Simulation summary

Calculations on GePtS2Se2 (P3m1) (+3% biaxial strain in the (0001) plane) with r2SCAN+rVV10 (remark: doubtful: the average over energy may be far from the value at the Fermi level itself, and can even change the other way) yield a near-Fermi-level density of states (DOS, window half-width ≈ 0.4 eV) of 0.161 states/eV per atom.
Calculations on Sn5Pb7Si4 (P3m1) with SCAN yield a near-Fermi-level density of states (DOS, window half-width ≈ 0.4 eV) of 0.260 states/eV per atom.
With rev-vdW-DF2, we obtain for Ti3MoSe4Te4 (P3m1) (on the lattice of W3MoSe4Te4) a near-Fermi-level density of states (DOS, window half-width ≈ 0.4 eV) of 0.613 states/eV per atom.
Calculations on VTa2C3 (P-3m1) (on the lattice of HfTa2C3) with WC+SOC yield a near-Fermi-level density of states (DOS, window half-width ≈ 0.4 eV) of 0.469 states/eV per atom.
Calculations on Fe6CoNi5 (P4/mmm) with PBEsol (remark: doubtful: the average over energy may be far from the value at the Fermi level itself, and can even change the other way) yield a near-Fermi-level density of states (DOS, window half-width ≈ 0.4 eV) of 0.889 states/eV per atom.
With LDA, we obtain for VSnS4 (P2/m) (remark: not the ground state) a near-Fermi-level density of states (DOS, window half-width ≈ 0.4 eV) of 0.552 states/eV per atom and a largest atomic spin magnetic moment of 0.575 μB.
With r2SCAN, we obtain for NbWAl10 (R-3) (-2% uniaxial strain along [0001]) a near-Fermi-level density of states (DOS, window half-width ≈ 0.4 eV) of 0.186 states/eV per atom, a strain energy per atom of 5.430 meV atom⁻¹ and a uniaxial tensile stress (negative in compression) of -5.658 GPa.
Calculations on Y3Ni6Si2 (Im-3m) (+2.4% uniaxial strain along [111], other dimensions held) with PBEsol (remark: doubtful: the average over energy may be far from the value at the Fermi level itself, and can even change the other way) yield a near-Fermi-level density of states (DOS, window half-width ≈ 0.4 eV) of 0.795 states/eV per atom.
Calculations on As4SeS (Pc) (at 1 GPa) with rev-vdW-DF2 yield a near-Fermi-level density of states (DOS, window half-width ≈ 0.4 eV) of 0.371 states/eV per atom.
With WC, we obtain for HfZrTiN3 (P3m1) a near-Fermi-level density of states (DOS, window half-width ≈ 0.4 eV) of 0.353 states/eV per atom.
With r2SCAN+rVV10, we obtain for TaW2MoS8 (P3m1) a near-Fermi-level density of states (DOS, window half-width ≈ 0.4 eV) of 0.166 states/eV per atom.
Calculations on CrN (chromium(III) nitride) (I4/mmm) (-0.5% biaxial strain in the (001) plane) with PBEsol (remark: doubtful) yield a near-Fermi-level density of states (DOS, window half-width ≈ 0.4 eV) of 0.647 states/eV per atom.
With GFN1-xTB (tight binding), we obtain for Mo2Si5C7 (R3m) (+3% biaxial strain in the (0001) plane) a near-Fermi-level density of states (DOS, window half-width ≈ 0.4 eV) of 0.286 states/eV per atom.
Calculations on Ta2TiCo9 (P-3m1) with rSCAN yield a near-Fermi-level density of states (DOS, window half-width ≈ 0.4 eV) of 0.962 states/eV per atom.
With PBE, we obtain for Ca2Cu6P5 (I4/mmm) (-1% biaxial strain in the (001) plane) a near-Fermi-level density of states (DOS, window half-width ≈ 0.4 eV) of 0.214 states/eV per atom and a strain energy per atom of 2.078 meV atom⁻¹.
Calculations on Nb4C3Ge (P63/mmc) with PBE yield a near-Fermi-level density of states (DOS, window half-width ≈ 0.4 eV) of 0.410 states/eV per atom.